Computed values

[LAK on r²SCAN geometries] low-density amorphous structure of InGaZnO₄ at 5.24 grams per cubic centimetre, In atom (bonded to 5 O; to 6 O without the defect; 2.49 Å from the defect) at an O vacancy (charge 0; the missing O was bonded to 2 In, 1 Ga and 1 Zn; nearest metals Ga at 1.6 Å, Zn at 1.7 Å, In at 2.5 Å, In at 3.2 Å and Ga at 3.8 Å) (remark: such values missed their lab check, which had only other elements; a learned potential made the glass): ¹¹⁵In NMR quadrupolar coupling parameter C_Q = -251 MHz
[HSE06 on r²SCAN geometries] amorphous mixed oxide of indium, gallium and zinc in the atomic proportions 4:2:3, In atom (bonded to 6 O; 2.78 Å from the defect) at interstitial H (charge -1; as a hydroxyl; nearest metals In at 2.6 Å, In at 2.8 Å, Zn at 2.8 Å, In at 2.9 Å and Zn at 3.0 Å) (remark: such values missed their lab check, which had only other elements; a learned potential made the glass; it may ionize in a larger cell; metals trap two of the electrons, and in HSE06 such forms are almost never as stable as charge +1): ¹¹⁵In NMR quadrupolar coupling parameter C_Q = -186 MHz
[HSE06 on r²SCAN geometries] amorphous In-Ga-Zn oxide (In:Ga:Zn = 3:1:2), In atom (bonded to 5 O; to 6 O without the defect; 2.48 Å from the defect) at an O vacancy holding one H (charge +1; as H on metal; the missing O was bonded to 2 In and 2 Zn; nearest metals Zn at 1.8 Å, In at 2.1 Å, In at 2.5 Å, Zn at 2.6 Å and In at 3.1 Å) (remark: such values missed their lab check, which had only other elements; a learned potential made the glass; the sign means little, as η is near 1): ¹¹⁵In NMR quadrupolar coupling parameter C_Q = -227 MHz
[r²SCAN] In-Ga-O in the amorphous phase (In:Ga at. ratio 3:1), In atom (bonded to 6 O at 2.09 to 2.25 Å), pristine, quenched model 4 (remark: such values missed their lab check, which had only other elements; a learned potential made the glass): ¹¹⁵In NMR quadrupolar coupling parameter C_Q = 131 MHz, asymmetry η_Q of the quadrupole coupling tensor = 0.87
[HSE06 on r²SCAN geometries] In-Ga-O in the amorphous phase (In:Ga at. ratio 1:1), In atom (with a share of the trapped electrons; neighbours O at 2.10, 2.10 and 2.20 Å; nearest metal Ga at 2.60 Å; 2.92 Å from the defect) at interstitial H (charge -1; as a hydroxyl; nearest metals Ga at 2.5 Å, In at 2.6 Å, In at 2.8 Å, In at 2.9 Å and In at 3.0 Å) (remark: such values missed their lab check, which had only other elements; a learned potential made the glass; metals trap two of the electrons, and in HSE06 such forms are almost never as stable as charge +1; includes a lasting rearrangement of the glass): ¹¹⁵In NMR quadrupolar coupling parameter C_Q = 334 MHz, asymmetry η_Q of the quadrupole coupling tensor = 0.61
[HSE06 on r²SCAN geometries] amorphous mixed oxide of indium, gallium and zinc in the atomic proportions 5:1:3, In atom (bonded to 4 O; to 5 O without the defect; 1.93 Å from the defect) at an O vacancy (charge 0; the missing O was bonded to 3 In and 1 Zn; nearest metals In at 1.7 Å, In at 1.9 Å, Zn at 2.2 Å, In at 2.7 Å and In at 3.5 Å) (remark: such values missed their lab check, which had only other elements; a learned potential made the glass): ¹¹⁵In NMR quadrupolar coupling parameter C_Q = 224 MHz